HSE06 at r²SCAN's lattice run on elemental silicon-I, complex formed by H at an interstitial site and H at an interstitial site, charge 0, nearly D2d symmetry, local vibrational mode: the highest of 4, mainly a stretch of H-H finished: harmonic wavenumber (64-site cell, one k-point) = 3853 cm-1